Simulation summary

We ran DFT-r2SCAN on a Si dangling bond (backed by three O) with As in place of the Si near the interface of SiO2 on Si(110) (4.3 Å into the amorphous SiO2 from interface 2) (remark: one site in one model; shallow levels aren't counted) and found that its stable charge q for E_V ≤ E_F ≤ E_C of Si is 0.00 e.
We ran DFT-HSE06 on a (V_O + 2F) defect near the interface of HfSiO4 with the Si(001) substrate (0.4 Å deep in a-HfSiO4 from interface 1 (top (001) surface of Si)) (remark: one site in one model; shallow levels aren't counted) and found that its stable charge q for E_V ≤ E_F ≤ E_C of Si is 0.00 e.
When a V_Si(H)_2 complex in the near-interface region of Si3N4 on Si(001) (at a depth of 1.2 Å in the Si from interface 1) is calculated with DFT-HSE06 (remark: one site in one model; shallow levels aren't counted; includes a wider rearrangement of the stack), the stable charge q for E_V ≤ E_F ≤ E_C of Si is 0.00 e.
When an O vacancy near the interface of Hf0.5Zr0.5O2/SiO2 on Si(001) (2.7 Å into the amorphous Hf0.5Zr0.5O2 from interface 2, the first interface of SiO2 with Hf0.5Zr0.5O2, at a site bonded to 1 Hf + 2 Zr) is calculated with TASK (remark: one site in one model; shallow levels aren't counted; includes a wider rearrangement of the stack; a lower structure may be missing), the stable charge q for E_V ≤ E_F ≤ E_C of Si is 2 e.
We ran HISS on Si_3≡Si• + O near the Si2N2O/Si(001) interface (at a depth of 1.0 Å in the Si from interface 2) (remark: one site in one model; shallow levels aren't counted; a lower structure may be missing; the passivant also bonds to other atoms) and found that its stable charge q for E_V ≤ E_F ≤ E_C of Si is -1 e.